Simulation summary

When triclinic Ti6RuSi11 (space group P1, no. 1) (far pair) is calculated with PET-MAD-S 1.6 (machine-learned potential), the interaction energy of the pair (negative for attraction) is -0.335 eV.

We ran hybrid DFT (HSE06) on tetragonal CrCu8(100) (space group I4/mmm, no. 139) (7.6 Å film) and found that its work function is 4.31 eV.

We ran hybrid DFT (HSE06) on orthorhombic Au3Ag2BiIn2 (space group Fmmm, no. 69) and found that its energy of formation is -0.04 eV per atom.

When orthorhombic SrO3(100) (space group Aea2, no. 41) (14.7 Å film) is calculated with DFT (PBEsol), the surface energy is 0.50 J/m².

When CdZn7S6Te2 (space group Cm) is calculated with DSH, the theoretical widest gap near the Fermi level is 2.180 eV and the theoretical gap between filled and empty levels is 2.180 eV.

When a neutral Ru vacancy (site 1 of 3) in Y4Ru3Rh (space group P4/mmm) (32-atom cell, from the pure elements) is calculated with DFT (r2SCAN), the defect formation energy is 0.81 eV.

When orthorhombic Ca2AgGa5 (space group Cmcm, no. 63) is calculated with DFT (PBEsol), the lattice constant a is 4.234 Å, the lattice constant b is 16.66 Å, the lattice constant c is 9.121 Å, the density is 5.540 g/cm³, the mean distance to the nearest neighbour is 2.697 Å and the shortest distance between two atoms is 2.524 Å.

When Ir4Pd5 (space group I4/mmm) is calculated with hybrid DFT (HSE06), the energy of formation is 0.17 eV per atom.